Simulation summary

According to HSE06, Sc on Al's site next to interstitial H in wurtzite AlN in P63mc (net spin 0 μB at charge +1 and 1 μB at charge 0, in a metastable form at charge +1) (remark: one charge is never the lowest (negative U); one vibration describes it poorly; such barriers missed their lab check, and real ones can be far lower) has a classical capture barrier from the configuration-coordinate curves (hole capture at charge 0) of 0.05 eV.